First-principles data

r2SCAN meta-GGA gives Y7NbPd40Sn8 (I4/mmm) an average volume per atom of 17.8 A^3/atom.

r2SCAN meta-GGA predicts that LiSr₂Si₃ (Fddd) has an average volume per atom of 24.0 A^3/atom.